Crystal, Symmetry, System, Method, Result
As2B6N3Sb, Cm, -, DFT-r2SCAN, mean distance from the B site to its first shell of neighbours 1.714 Å
Al5As4Sb, I-4, +0.75% uniaxial strain along [001], GFN1-xTB (tight binding), "energy relative to the unstrained cell 0.183 meV/atom; uniaxial stress, positive in tension 0.339 GPa"
BaCu2GeS4, I222, -, DFT (LDA), energy of formation -0.87 eV/atom
Y2Pt4ZnAl3, P-4m2, -, DFT-r2SCAN, density of states within about 0.2 eV of the Fermi level 0.461 states/eV per atom